Relaxed structures from a DFT study of interstitial C near the interface of nitrided SiO2 on the polar faces of 4H-SiC

They can include metastable forms and reference structures, such as a clean host or a free molecule. Learned potentials proposed many of the starting structures, and made any amorphous part.

A periodic cell (C84H3N13O62Si122, charge -2), relaxed in r2SCAN:
284
Lattice="11.0972 0 0 -0.4268 11.089 0 -0.4669 -0.38 26.8402" pbc="T T T"
C 7.378 2.826 0.374
N 7.153 4.253 0.527
C 8.021 0.434 0.61
C 2.061 2.028 0.704
C 10.21 2.905 0.691
C 3.317 7.274 0.708
C 0.26 7.94 0.696
C 6.314 6.667 0.792
C 1.25 5.037 0.878
N 8.426 8.693 0.909
N 5.383 9.529 0.908
N 10.568 10.92 0.89
N 4.923 1.226 0.952
N 4.197 4.253 0.961
N 9.333 5.831 0.994
N 2.43 10.183 0.951
Si 9.687 1.073 1.236
Si 7.141 9.898 1.25
Si 1.574 0.285 1.336
Si 6.674 1.551 1.335
Si 8.752 4.077 1.252
Si 5.823 4.898 1.342
Si 1.998 8.507 1.341
Si 10.068 9.251 1.289
Si 3.784 2.53 1.351
Si 0.788 3.293 1.382
Si 2.961 5.48 1.416
Si 8.092 7.02 1.399
Si 5.016 7.875 1.356
Si 4.098 10.674 1.385
Si -0.128 6.231 1.451
C 1.58 0.34 3.244
C 9.687 1.091 3.187
C 6.681 1.781 3.242
C 8.803 4.023 3.199
C 5.859 4.786 3.248
C 1.994 8.448 3.247
C 10.131 9.197 3.217
C 7.124 9.941 3.215
C 3.712 2.55 3.253
C 0.744 3.291 3.266
C 2.888 5.526 3.295
C -0.111 6.248 3.315
C 7.987 6.999 3.287
C 4.984 7.733 3.256
C 4.125 10.665 3.283
Si 8.392 2.301 3.811
Si 5.431 3.042 3.849
Si 8.831 10.445 3.821
Si 6.27 0.069 3.879
Si 3.286 0.827 3.881
Si 0.288 1.564 3.852
Si 2.448 3.787 3.886
Si 10.519 4.507 3.854
Si 7.562 5.265 3.863
Si 4.588 6.011 3.896
Si 1.591 6.739 3.904
Si 9.692 7.492 3.892
Si 6.706 8.235 3.874
Si 3.701 8.955 3.894
Si 0.721 9.7 3.863
C 8.403 2.308 5.75
C 6.268 0.086 5.792
C 3.285 0.835 5.789
C 0.295 1.568 5.765
C 5.428 3.055 5.767
C 2.439 3.795 5.785
C 10.533 4.524 5.766
C 7.554 5.274 5.776
C 4.578 6.015 5.795
C 1.584 6.748 5.804
C 9.686 7.497 5.791
C 6.693 8.23 5.79
C 3.702 8.958 5.802
C 0.725 9.698 5.775
C 8.832 10.44 5.75
Si 1.575 0.336 6.382
Si 9.68 1.075 6.363
Si 6.703 1.819 6.383
Si 3.725 2.565 6.387
Si 0.724 3.297 6.376
Si 8.823 4.035 6.371
Si 5.853 4.777 6.397
Si 2.872 5.52 6.401
Si -0.137 6.257 6.385
Si 7.976 6.997 6.399
Si 4.991 7.737 6.415
Si 1.998 8.472 6.419
Si 10.111 9.22 6.394
Si 7.126 9.953 6.395
Si 4.134 10.689 6.408
C 1.576 0.334 8.277
C 9.681 1.073 8.263
C 6.699 1.83 8.296
C 3.727 2.573 8.283
C 0.727 3.306 8.278
C 8.821 4.053 8.265
C 5.844 4.787 8.304
C 2.871 5.528 8.293
C -0.141 6.271 8.28
C 7.976 7.006 8.309
C 4.985 7.741 8.317
C 1.995 8.477 8.327
C 10.111 9.227 8.303
C 7.121 9.959 8.303
C 4.13 10.695 8.316
Si 7.978 0.598 8.919
Si 4.991 1.337 8.926
Si 2.026 2.051 8.873
Si 10.085 2.806 8.851
Si 7.126 3.559 8.919
Si 4.14 4.296 8.935
Si 1.155 5.062 8.878
Si 9.261 5.768 8.918
Si 6.267 6.512 8.935
Si 0.281 7.987 8.941
Si 8.405 8.737 8.929
Si 5.413 9.463 8.939
Si 2.42 10.205 8.947
Si -0.554 10.954 8.919
Si 3.279 7.246 8.95
C 2.035 2.047 10.746
C 10.077 2.812 10.712
C -0.12 -0.121 10.836
C 7.978 0.61 10.829
C 4.983 1.343 10.833
C 7.13 3.573 10.827
C 1.155 5.083 10.751
C 9.263 5.776 10.834
C 6.267 6.521 10.842
C 8.405 8.754 10.835
C 5.404 9.461 10.849
C 4.139 4.306 10.857
C 3.269 7.247 10.867
C 0.268 7.992 10.862
C 2.413 10.206 10.868
Si 0.722 3.312 11.149
Si 9.699 1.121 11.429
Si 6.69 1.851 11.437
Si 8.856 4.041 11.432
Si 7.982 7.024 11.436
Si 1.579 0.374 11.494
Si 3.696 2.579 11.457
Si 5.857 4.799 11.474
Si 2.834 5.518 11.487
Si -0.131 6.254 11.487
Si 4.976 7.729 11.49
Si 1.973 8.473 11.487
Si 10.108 9.258 11.472
Si 7.109 9.977 11.452
Si 4.13 10.704 11.46
C 0.723 3.313 12.878
C 9.714 1.154 13.336
C 6.672 1.87 13.314
C 7.99 7.043 13.309
C 7.097 9.995 13.347
C 3.679 2.597 13.376
C 8.89 4.035 13.362
C 5.895 4.818 13.397
C 2.812 5.489 13.436
C 4.956 7.709 13.419
C 1.954 8.471 13.38
C 10.101 9.299 13.389
C 4.124 10.697 13.359
C 1.581 0.403 13.495
C -0.139 6.239 13.457
Si 0.346 1.823 13.9
Si 8.395 2.343 13.926
Si 2.201 3.721 13.893
Si -0.386 4.368 13.905
Si 7.653 5.318 13.933
Si 3.67 8.969 13.937
Si 8.792 10.539 13.948
Si 6.24 0.148 13.953
Si 3.323 0.875 14.01
Si 5.413 3.118 13.998
Si 9.666 7.574 13.97
Si 6.686 8.249 13.973
Si 4.541 5.951 14.054
Si 1.556 6.723 14.098
Si 0.704 9.733 14.074
C 0.72 3.287 15.201
H 6.697 8.241 15.456
O 3.626 0.967 15.637
O 8.38 2.179 15.568
O 7.939 5.45 15.553
O 3.471 8.932 15.563
O 8.54 10.725 15.588
N 6.283 0.408 15.701
O 4.541 5.684 15.698
N 9.49 7.788 15.685
N 5.369 3.11 15.767
N 0.718 9.436 15.827
N 1.618 6.801 15.885
Si 7.909 0.745 16.2
Si 5.04 1.469 16.308
H 0.705 3.263 16.291
Si 2.114 8.45 16.316
Si 8.957 6.338 16.45
Si 4.993 4.51 16.748
O 10.327 5.46 16.736
Si 10.457 8.798 16.724
Si 0.59 6.269 17.2
O 8.167 6.814 17.748
O 0.015 7.7 17.736
O 7.905 0.862 17.775
O 3.875 3.936 17.817
O 6.066 5.229 17.75
O 2.565 8.488 17.846
O 4.863 1.528 17.921
O 9.774 9.713 17.873
O 1.153 5.677 18.621
Si 6.837 6.402 18.563
Si 3.956 2.608 18.766
O 5.941 7.735 18.785
O 0.216 0.691 18.89
O 2.474 2.01 19.002
Si 7.582 0.415 19.29
O 5.954 10.408 19.337
Si 9.965 10.492 19.285
Si 2.432 8.903 19.394
O 2.013 10.462 19.424
Si 1.66 0.782 19.637
Si 5.504 8.912 19.828
O 8.496 10.803 19.803
O 7.429 5.867 19.954
Si 0.678 6.397 20.047
O 3.906 8.819 20.035
O 7.418 1.798 20.093
O 10.138 6.263 20.122
O 1.395 7.872 20.101
O 4.606 2.876 20.204
O -0.441 9.877 20.651
O 8.931 3.95 20.826
Si 8.801 5.574 20.772
O 1.344 0.931 21.227
O 6.188 8.605 21.244
Si 7.929 2.761 21.316
O 1.216 5.658 21.384
Si 5.133 2.677 21.727
O 6.554 3.447 21.853
Si 0.14 10.748 21.932
O 5.432 1.124 22.085
O 8.576 6.198 22.228
O 7.674 10.476 22.307
O 8.695 1.895 22.421
Si 6.629 9.305 22.634
O 4.01 3.21 22.743
O 1.251 9.958 22.809
O 10.507 0.119 22.934
Si 1.308 5.841 22.996
Si 8.94 0.472 23.177
O 2.274 7.05 23.417
O 5.385 9.968 23.407
Si 7.766 6.635 23.545
O 7.323 8.174 23.509
Si 5.309 0.409 23.555
O 1.906 4.476 23.596
O 6.479 5.68 23.729
O -0.108 6.2 23.663
O 3.722 0.314 23.782
Si 3.248 3.721 24.074
Si 2.086 10.417 24.137
O 4.583 7.322 24.385
O 8.477 0.369 24.713
O 6.078 1.253 24.689
Si 3.037 7.591 24.733
O 4.282 4.701 24.835
Si 5.32 5.94 24.819
O 8.702 6.561 24.835
O 2.673 9.136 24.9
O 1.564 0.158 25.13
O 0.07 2.239 25.115
O 2.725 2.565 25.07
O 8.427 2.747 25.063
Si 10.215 6.128 25.091
O 10.24 4.573 25.485
Si 7.456 1.443 25.658
Si 1.488 1.683 25.673
Si 9.861 3.01 25.73
O 2.683 6.763 26.094
O -0.182 7.221 26.096
O 6.023 6.28 26.21
H 0.833 4.679 26.631

A periodic cell (C84H3N13O62Si122, charge +2), relaxed in r2SCAN:
284
Lattice="11.0972 0 0 -0.4268 11.089 0 -0.4669 -0.38 26.8402" pbc="T T T"
C 7.954 0.57 0.613
C 2.054 2.043 0.689
C 10.189 2.935 0.749
N 7.238 3.433 0.667
C 6.386 6.474 0.72
C 3.303 7.267 0.675
C 0.248 7.97 0.682
N 5.017 1.321 0.92
N 4.217 4.251 0.938
C 1.256 5.041 0.857
N 8.404 8.738 0.895
N 5.426 9.517 0.871
N 2.47 10.224 0.931
N 10.559 10.947 0.878
N 9.319 5.818 0.997
Si 1.599 0.302 1.347
Si 9.755 1.089 1.286
Si 5.041 7.818 1.27
Si 2.022 8.535 1.341
Si 10.074 9.268 1.317
Si 7.119 9.913 1.307
Si 6.658 1.713 1.424
Si 3.771 2.549 1.361
Si 0.83 3.309 1.425
Si 5.781 4.828 1.423
Si 2.961 5.508 1.425
Si 8.088 7.047 1.409
Si 4.144 10.693 1.368
Si 8.973 4.169 1.471
Si -0.086 6.265 1.458
C 1.599 0.354 3.232
C 9.704 1.113 3.186
C 6.734 1.843 3.247
C 3.735 2.561 3.243
C 5.911 4.765 3.249
C 5.022 7.732 3.183
C 2.02 8.474 3.228
C 10.148 9.219 3.212
C 7.149 9.983 3.205
C 4.165 10.7 3.245
C 0.77 3.309 3.278
C 8.847 4.055 3.282
C 2.915 5.534 3.282
C -0.083 6.273 3.304
C 8.009 7.022 3.27
Si 6.293 0.092 3.896
Si 3.305 0.837 3.894
Si 0.325 1.577 3.883
Si 8.441 2.318 3.895
Si 5.436 3.053 3.906
Si 2.479 3.802 3.916
Si 10.594 4.548 3.924
Si 7.589 5.308 3.923
Si 4.608 6.034 3.897
Si 1.625 6.768 3.917
Si 9.72 7.518 3.913
Si 6.723 8.257 3.878
Si 3.735 8.972 3.873
Si 0.748 9.716 3.881
Si 8.862 10.459 3.856
C 8.858 10.461 5.749
C 6.297 0.117 5.777
C 3.311 0.85 5.778
C 0.32 1.584 5.765
C 8.435 2.329 5.771
C 5.452 3.071 5.777
C 2.469 3.81 5.786
C 10.568 4.548 5.788
C 7.579 5.298 5.788
C 4.612 6.031 5.774
C 1.614 6.767 5.794
C 9.711 7.515 5.787
C 6.718 8.254 5.769
C 3.737 8.977 5.769
C 0.751 9.714 5.768
Si 1.602 0.348 6.404
Si 9.713 1.088 6.401
Si 6.728 1.838 6.422
Si 3.746 2.576 6.417
Si 0.757 3.311 6.41
Si 8.855 4.062 6.411
Si 5.876 4.798 6.429
Si 2.9 5.538 6.418
Si -0.104 6.286 6.417
Si 8.003 7.026 6.426
Si 5.019 7.758 6.424
Si 2.031 8.492 6.43
Si 10.141 9.238 6.418
Si 7.152 9.975 6.413
Si 4.16 10.705 6.42
C 1.602 0.349 8.275
C 9.708 1.089 8.269
C 6.725 1.846 8.3
C 3.752 2.586 8.285
C 0.755 3.321 8.28
C 8.847 4.073 8.273
C 5.868 4.803 8.305
C 2.9 5.545 8.288
C -0.113 6.292 8.283
C 8 7.026 8.308
C 5.011 7.757 8.305
C 2.025 8.495 8.317
C 10.137 9.244 8.301
C 7.145 9.977 8.296
C 4.158 10.71 8.306
Si -0.099 -0.121 8.94
Si 8.004 0.613 8.94
Si 5.015 1.35 8.944
Si 2.052 2.064 8.893
Si 10.112 2.822 8.871
Si 7.15 3.577 8.942
Si 1.183 5.08 8.895
Si 9.288 5.79 8.94
Si 8.43 8.756 8.946
Si 4.163 4.311 8.955
Si 6.291 6.53 8.952
Si 3.306 7.263 8.964
Si 0.31 8.007 8.959
Si 5.438 9.478 8.952
Si 2.447 10.22 8.961
C 2.059 2.059 10.748
C 10.102 2.826 10.714
C -0.095 -0.107 10.838
C 8.002 0.623 10.831
C 5.007 1.356 10.833
C 7.153 3.587 10.83
C 1.181 5.097 10.751
C 9.288 5.792 10.834
C 6.289 6.534 10.842
C 8.428 8.769 10.834
C 5.429 9.473 10.846
C 4.162 4.319 10.857
C 3.293 7.261 10.865
C 0.294 8.008 10.861
C 2.438 10.22 10.865
Si 0.747 3.326 11.161
Si 9.724 1.135 11.443
Si 8.881 4.056 11.445
Si 8.004 7.038 11.447
Si 1.603 0.386 11.51
Si 6.713 1.863 11.451
Si 3.719 2.591 11.471
Si 5.879 4.811 11.49
Si 2.858 5.532 11.501
Si -0.105 6.268 11.501
Si 4.999 7.742 11.505
Si 1.997 8.488 11.499
Si 10.131 9.272 11.485
Si 7.133 9.99 11.466
Si 4.155 10.716 11.471
C 0.746 3.325 12.883
C 9.737 1.167 13.337
C 6.694 1.88 13.317
C 8.009 7.053 13.309
C 3.7 2.607 13.377
C 8.914 4.049 13.357
C 5.914 4.826 13.401
C 2.834 5.501 13.437
C 4.977 7.719 13.425
C 1.976 8.486 13.382
C 10.121 9.31 13.391
C 7.12 10.005 13.351
C 4.149 10.708 13.358
C 1.601 0.413 13.493
C -0.115 6.251 13.454
Si 0.369 1.835 13.908
Si 8.418 2.358 13.925
Si 2.224 3.732 13.902
Si -0.362 4.38 13.912
Si 7.673 5.326 13.933
Si 3.691 8.982 13.944
Si 6.265 0.157 13.963
Si 3.342 0.883 14.01
Si 5.432 3.124 14.007
Si 9.687 7.583 13.971
Si 6.709 8.258 13.984
Si 8.814 10.552 13.956
Si 4.56 5.959 14.067
Si 1.58 6.737 14.1
Si 0.722 9.746 14.084
C 0.744 3.296 15.205
O 7.96 5.445 15.548
H 6.721 8.251 15.465
O 3.64 0.96 15.633
O 8.403 2.204 15.563
O 3.486 8.959 15.567
O 8.566 10.748 15.592
N 6.311 0.416 15.71
O 4.549 5.677 15.706
N 9.507 7.784 15.682
N 5.375 3.103 15.772
N 0.724 9.45 15.837
N 1.645 6.822 15.88
Si 7.938 0.773 16.198
Si 5.05 1.461 16.307
H 0.727 3.271 16.294
Si 2.132 8.471 16.319
Si 8.991 6.322 16.437
O 10.368 5.458 16.713
Si -0.637 8.795 16.723
Si 4.992 4.495 16.753
Si 0.617 6.278 17.184
O 0.037 7.707 17.74
O 7.96 0.923 17.779
O 3.876 3.918 17.832
O 6.082 5.195 17.752
O 8.217 6.769 17.754
O 2.593 8.501 17.849
O 4.849 1.504 17.92
O 9.714 9.678 17.87
Si 6.843 6.403 18.507
O 1.173 5.684 18.612
O 5.942 7.75 18.625
Si 3.93 2.574 18.752
O 0.214 0.626 18.909
O 2.449 1.985 19.034
Si 7.578 0.441 19.258
O 5.945 10.44 19.251
Si 9.918 10.455 19.269
Si 2.484 8.891 19.398
O 2.05 10.443 19.488
Si 1.654 0.738 19.653
Si 5.547 8.913 19.68
O 8.897 -0.261 19.848
O 7.394 5.951 19.957
Si 0.694 6.417 20.013
O 3.974 8.8 20.028
O 7.377 1.785 20.138
O 10.151 6.287 20.116
O 1.44 7.872 20.119
O 4.585 2.792 20.209
O -0.521 9.795 20.641
Si 8.787 5.626 20.712
O 8.867 3.995 20.779
O 6.406 8.601 21.023
O 1.306 0.84 21.258
Si 7.864 2.83 21.279
O 1.222 5.673 21.371
Si 5.081 2.654 21.724
O 6.482 3.46 21.873
Si 0.041 10.675 21.894
O 5.424 1.133 22.208
O 8.589 6.201 22.21
O 8.631 2.052 22.49
Si 6.562 9.265 22.464
O 7.425 10.628 22.468
O 3.923 3.174 22.718
O 10.389 0.125 22.873
O 1.019 9.82 22.874
Si 1.342 5.868 22.955
O 5.102 9.698 23.024
Si 8.879 0.588 23.104
Si 5.107 0.114 23.408
O 2.473 6.939 23.409
O 7.293 8.228 23.433
Si 7.739 6.683 23.465
O 1.793 4.458 23.603
O 3.535 0.181 23.661
O 6.414 5.762 23.659
O -0.03 6.358 23.664
Si 3.156 3.714 24.013
Si 1.905 10.316 24.128
O 8.553 0.678 24.739
O 5.896 0.487 24.814
O 4.216 4.699 24.762
Si 5.31 5.885 24.815
O 8.673 6.597 24.778
O 4.624 7.356 24.811
Si 3.017 7.551 24.792
O 2.545 9.074 24.929
O 2.651 2.556 25.042
Si 10.21 6.244 25.019
O 1.456 0.146 25.135
O -0.051 2.256 25.171
O 10.242 4.657 25.428
Si 1.428 1.676 25.645
O 8.111 3.341 25.635
Si 7.225 0.764 25.665
Si 9.887 3.158 25.838
O 2.511 6.705 26.105
O -0.251 7.301 26.093
C 7.221 2.645 26.239
O 6.176 5.784 26.188
H 0.87 4.7 26.611

A periodic cell (C84H3N13O62Si122, charge +1, net moment 1 μB), relaxed in r2SCAN:
284
Lattice="11.0972 0 0 -0.4268 11.089 0 -0.4669 -0.38 26.8402" pbc="T T T"
C 7.969 0.669 0.581
C 2.036 2.062 0.706
C 10.113 2.943 0.748
C 6.351 6.508 0.75
C 3.282 7.286 0.695
C 0.214 7.967 0.691
N 5.01 1.377 0.926
C 1.223 5.063 0.86
N 8.377 8.782 0.895
N 5.408 9.559 0.874
N 2.456 10.251 0.941
N 10.546 10.97 0.889
N 7.107 3.595 0.965
N 4.199 4.284 0.97
N 9.255 5.821 0.999
Si 9.738 1.12 1.299
Si 5.027 7.842 1.278
Si 2 8.554 1.344
Si 10.049 9.29 1.314
Si 7.095 9.972 1.296
Si 1.585 0.323 1.361
Si 6.669 1.898 1.383
Si 3.765 2.592 1.372
Si 0.784 3.336 1.419
Si 8.776 4.147 1.444
Si 5.844 4.777 1.436
Si 2.952 5.517 1.436
Si 8.051 7.072 1.411
Si 4.142 10.753 1.372
Si -0.152 6.258 1.465
C 1.581 0.38 3.245
C 9.685 1.138 3.198
C 4.998 7.768 3.195
C 1.998 8.499 3.233
C 10.129 9.242 3.215
C 7.131 10.023 3.201
C 6.713 1.854 3.253
C 3.716 2.59 3.26
C 0.742 3.333 3.279
C 8.839 4.085 3.297
C 5.863 4.824 3.299
C 2.887 5.563 3.296
C -0.114 6.292 3.312
C 7.986 7.054 3.28
C 4.146 10.732 3.253
Si 6.277 0.136 3.893
Si 3.29 0.868 3.898
Si 0.303 1.603 3.884
Si 8.412 2.352 3.896
Si 5.428 3.09 3.909
Si 2.458 3.829 3.914
Si 10.552 4.566 3.925
Si 7.561 5.328 3.928
Si 4.589 6.06 3.91
Si 1.597 6.788 3.914
Si 9.695 7.54 3.913
Si 6.701 8.288 3.872
Si 3.716 9.003 3.871
Si 0.728 9.74 3.881
Si 8.842 10.487 3.853
C 6.28 0.137 5.786
C 3.295 0.872 5.787
C 0.304 1.608 5.772
C 8.418 2.351 5.782
C 5.437 3.093 5.791
C 2.45 3.833 5.793
C 10.555 4.57 5.798
C 7.564 5.323 5.803
C 4.587 6.061 5.793
C 1.593 6.791 5.798
C 9.694 7.538 5.793
C 6.7 8.28 5.773
C 3.718 9.002 5.774
C 0.733 9.737 5.773
C 8.842 10.482 5.754
Si 1.586 0.371 6.402
Si 9.695 1.111 6.399
Si 6.712 1.86 6.422
Si 3.731 2.599 6.416
Si 0.74 3.335 6.411
Si 8.84 4.084 6.411
Si 5.858 4.824 6.428
Si 2.881 5.563 6.419
Si -0.121 6.305 6.416
Si 7.986 7.049 6.424
Si 5 7.783 6.424
Si 2.014 8.513 6.427
Si 10.124 9.259 6.416
Si 7.134 9.998 6.412
Si 4.146 10.728 6.419
C 1.59 0.367 8.28
C 9.696 1.106 8.274
C 6.713 1.864 8.307
C 3.739 2.605 8.29
C 0.742 3.338 8.288
C 8.835 4.09 8.28
C 5.855 4.823 8.312
C 2.885 5.563 8.295
C -0.126 6.31 8.289
C 7.988 7.046 8.313
C 4.999 7.779 8.312
C 2.013 8.513 8.322
C 10.125 9.262 8.306
C 7.134 9.996 8.302
C 4.146 10.728 8.312
Si -0.11 -0.104 8.939
Si 7.993 0.63 8.939
Si 5.004 1.368 8.944
Si 2.041 2.081 8.893
Si 10.101 2.84 8.872
Si 7.138 3.594 8.941
Si 1.171 5.096 8.895
Si 9.275 5.807 8.938
Si 8.419 8.774 8.945
Si 4.151 4.329 8.953
Si 6.279 6.548 8.95
Si 3.294 7.281 8.962
Si 0.299 8.024 8.956
Si 5.427 9.497 8.952
Si 2.436 10.237 8.959
C 10.095 2.839 10.719
C -0.101 -0.094 10.843
C 7.996 0.636 10.835
C 5 1.369 10.837
C 2.052 2.071 10.752
C 7.146 3.6 10.834
C 1.173 5.109 10.755
C 9.28 5.804 10.838
C 6.283 6.548 10.844
C 8.422 8.782 10.838
C 4.154 4.331 10.86
C 3.287 7.274 10.867
C 0.287 8.021 10.864
C 5.422 9.487 10.851
C 2.431 10.233 10.87
Si 0.74 3.337 11.161
Si 9.717 1.147 11.444
Si 6.707 1.876 11.449
Si 8.874 4.067 11.444
Si 7.998 7.051 11.445
Si 1.597 0.398 11.509
Si 3.712 2.603 11.47
Si 5.873 4.825 11.487
Si 2.852 5.544 11.498
Si -0.112 6.279 11.496
Si 4.994 7.755 11.502
Si 1.992 8.499 11.496
Si 10.126 9.284 11.484
Si 7.128 10.002 11.464
Si 4.149 10.73 11.471
C 0.743 3.332 12.885
C 9.734 1.175 13.342
C 6.692 1.887 13.319
C 8.007 7.061 13.31
C 3.697 2.614 13.379
C 8.911 4.055 13.361
C 5.912 4.835 13.402
C 2.834 5.507 13.436
C 4.977 7.727 13.424
C 1.976 8.491 13.381
C 10.121 9.317 13.395
C 7.12 10.012 13.352
C 4.147 10.717 13.361
C 1.6 0.421 13.5
C -0.118 6.257 13.451
Si 0.367 1.843 13.909
Si 8.416 2.365 13.932
Si 2.222 3.74 13.901
Si -0.365 4.387 13.91
Si 7.671 5.334 13.932
Si 3.693 8.989 13.939
Si 6.266 0.164 13.96
Si 3.342 0.891 14.016
Si 5.431 3.131 13.999
Si 9.687 7.587 13.964
Si 6.708 8.267 13.983
Si 8.814 10.559 13.956
Si 4.56 5.967 14.065
Si 1.578 6.739 14.092
Si 0.726 9.75 14.082
C 0.743 3.304 15.206
O 7.967 5.451 15.548
H 6.721 8.258 15.464
O 3.647 0.97 15.642
O 8.4 2.204 15.573
O 3.498 8.956 15.564
O 8.567 10.749 15.593
N 6.315 0.416 15.708
O 4.558 5.685 15.707
N 9.52 7.777 15.678
N 5.381 3.107 15.763
N 0.744 9.44 15.835
N 1.648 6.809 15.873
Si 7.939 0.769 16.203
Si 5.064 1.467 16.304
H 0.727 3.279 16.295
Si 2.147 8.451 16.307
Si 9.007 6.318 16.435
Si 5.013 4.498 16.741
O 10.38 5.449 16.711
Si -0.614 8.78 16.709
Si 0.629 6.267 17.186
O 6.127 5.171 17.726
O 0.048 7.696 17.739
O 7.953 0.899 17.787
O 3.913 3.932 17.839
O 8.249 6.764 17.761
O 2.616 8.437 17.835
O 9.741 9.682 17.837
O 4.903 1.517 17.922
Si 6.884 6.36 18.51
O 1.181 5.667 18.614
O 5.973 7.699 18.638
Si 3.988 2.589 18.756
O 0.284 0.626 18.852
O 2.509 1.986 18.999
Si 9.994 10.454 19.226
Si 7.633 0.409 19.28
O 6.023 10.381 19.306
Si 2.507 8.856 19.374
O 2.101 10.42 19.411
Si 1.725 0.725 19.592
Si 5.573 8.856 19.697
O 8.991 -0.252 19.824
O 7.436 5.848 19.938
Si 0.71 6.39 20.026
O 3.993 8.775 20.008
O 10.167 6.247 20.128
O 1.47 7.843 20.113
O 7.44 1.751 20.166
O 4.629 2.805 20.219
O -0.406 9.773 20.565
Si 8.813 5.573 20.742
O 8.93 3.943 20.875
O 6.362 8.473 21.058
O 1.404 0.826 21.198
Si 7.916 2.768 21.339
O 1.224 5.654 21.389
Si 5.12 2.648 21.74
Si 0.165 10.643 21.825
O 6.536 3.427 21.896
O 5.45 1.116 22.191
O 8.577 6.203 22.208
O 7.488 10.552 22.256
Si 6.59 9.227 22.446
O 8.645 1.938 22.553
O 3.97 3.163 22.737
O 10.477 0.061 22.755
O 1.154 9.837 22.827
Si 8.952 0.417 23.013
Si 1.328 5.819 22.985
O 5.181 9.723 23.065
Si 5.193 0.141 23.443
O 2.419 6.926 23.436
O 7.361 8.254 23.444
Si 7.732 6.688 23.47
O 1.816 4.408 23.594
O 6.372 5.827 23.633
O -0.061 6.241 23.698
O 3.632 0.189 23.751
Si 3.192 3.701 24.035
Si 1.971 10.326 24.139
O 8.684 0.209 24.636
O 6.047 0.571 24.792
O 7.276 3.421 24.755
O 4.215 4.723 24.764
Si 5.307 5.911 24.834
O 8.647 6.574 24.785
O 4.598 7.371 24.795
Si 2.993 7.536 24.811
O 2.541 9.063 24.945
O 1.491 0.144 25.119
O 2.699 2.541 25.06
Si 10.164 6.173 25.053
O 0.009 2.222 25.171
C 7.975 2.621 25.251
O 10.086 4.581 25.45
Si 7.45 0.673 25.578
Si 1.478 1.662 25.671
Si 9.889 3.041 25.82
O 2.498 6.698 26.121
O -0.281 7.241 26.105
O 6.162 5.846 26.202
H 0.834 4.72 26.613
